Computed values

amorphous HfO2 with 6.7 OH/nm², reaction [C6H6N]* + HfCp(OMe)3 → OMe* + [C6H6N]Hf(C5H5)(OMe)2 (HfCp(OMe)3 = (cyclopentadienyl)trimethoxohafnium) at a full inhibitor layer of aniline (bound by aniline + OH* → C6H6N* + H2O; 4.2 per nm²), less one molecule per cell,, 1.19 nm² slab cell, gas phase at 10 Pa by transition-state theory on optB88-vdW//r2SCAN+rVV10 (remark: not checked against measurements; from a constrained structure, not a true saddle; in the adsorbed product the ligand only bridges to the surface; one patch of a glass that a learned potential made; the products lie above the transition state; with estimated vibrations) => log10 of the net turnover frequency in s⁻¹ at 150 °C, neglecting competing reactions -7.2, log10 of the net turnover frequency in s⁻¹ at 250 °C, neglecting competing reactions -7.7, log10 of the net turnover frequency in s⁻¹ at 350 °C, neglecting competing reactions -8.0